Task: estimate the PBEsol on HSE06 geometries result for a defect pair of a substitutional Cl impurity at the O site and a substitutional Ca impurity at the Zr site in monoclinic zirconia (charge -2, spin 1/2, on the O site with 3 Zr at a mean 2.09 Å, about C1 symmetry, nucleus: Zr with 6 O at 2.05 to 2.29 Å and 1 Cl at 2.47 Å, with the most spin) (remark: not checked against measurements).
Answer: ⁹¹Zr quadrupole coupling constant CQ 29.6 MHz

Task: estimate the HSE06 hybrid DFT result for a defect pair of an O-site vacancy and a substitutional W impurity at the Hf site in ordered Hf₀.₅Zr₀.₅O₂ in Pc, No. 7 (polar orthorhombic phase, Hf and Zr in alternate (001) planes, charge +3, spin 1/2, on the O site with 2 Hf and 2 Zr at a mean 2.19 Å, about C1 symmetry, nucleus: Zr with 7 O at 2.03 to 2.32 Å, 3.4 Å from the atom with the most spin) (remark: not checked against measurements; the sign means little, as η is near 1).
Answer: ⁹¹Zr quadrupole coupling constant CQ 28.1 MHz and EFG asymmetry parameter η 0.99

Task: estimate the HSE06 hybrid DFT result for a defect pair of a substitutional P impurity at the Si site and a substitutional Al impurity at the Si site in zirconium silicate (ZrSiO₄) in I4₁/amd, No. 141 (charge +1, spin 1/2, about Cs symmetry, nucleus: Zr with 8 O at 2.12 to 2.34 Å, 2.34 Å from the atom with the most spin).
Answer: ⁹¹Zr quadrupole coupling constant CQ -20.8 MHz, EFG asymmetry parameter η 0.50, net unpaired spin inside the atomic Voronoi polyhedron -0.011 electrons, s-orbital spin population in the atom's PAW sphere -0.001 electrons, site-projected net spin of p character (PAW sphere) -0.001 electrons and d contribution to the site's PAW-sphere spin magnetisation -0.007 electrons

Task: estimate the DD-PBE0 on HSE06 geometries result for a defect pair of a Cu interstitial and a substitutional Zr impurity at the Hf site in baddeleyite-type hafnium oxide (charge +2, spin 1/2, about C1 symmetry, nucleus: Zr with 7 O at 2.04 to 2.26 Å, part of the defect, 3.8 Å from the atom with the most spin) (remark: not checked against measurements).
Answer: ⁹¹Zr quadrupole coupling constant CQ -24.3 MHz

Task: estimate the r²SCAN on HSE06 geometries result for a defect pair of a substitutional Zr impurity at the Al site and a substitutional Si impurity at the Al site in alpha-alumina in R-3c, No. 167 (charge +1, spin 1/2, about C1 symmetry, nucleus: Zr with 6 O at 1.99 to 2.19 Å, part of the defect and with the most spin) (remark: not checked against measurements; this charge is never the stable one).
Answer: ⁹¹Zr quadrupole coupling constant CQ -45.6 MHz

Task: estimate the PBEsol on HSE06 geometries result for Zr on C's site in C in Fd-3m (charge -1, spin 1/2, about D2d symmetry, nucleus: Zr with 12 C at 1.93 to 2.60 Å, part of the defect and with the most spin) (remark: not checked against measurements).
Answer: ⁹¹Zr quadrupole coupling constant CQ -18.6 MHz

Q: What does DD-PBE0 on HSE06 geometries give for F on O's site next to Zr on La's site in hexagonal La2O3 in P-3m1 (charge -1, spin 1/2, on the O site with 6 La at a mean 2.73 Å, about C1 symmetry, nucleus: Zr with 5 O at 2.05 to 2.20 Å, part of the defect, 4.22 Å from the atom with the most spin) (remark: the cell is far too small for this state)?
A: The ⁹¹Zr quadrupole coupling constant CQ is -70.8 MHz and the net unpaired spin inside the atomic Voronoi polyhedron is 0.001 electrons.

Q: What does r²SCAN on HSE06 geometries give for Zr on Al's site next to a vacancy of N in wurtzite AlN in P63mc (charge +1, spin 1/2, about Cs symmetry, nucleus: Zr with 4 N at 2.04 to 2.79 Å, part of the defect and with the most spin) (remark: not checked against measurements)?
A: The ⁹¹Zr quadrupole coupling constant CQ is -26.7 MHz.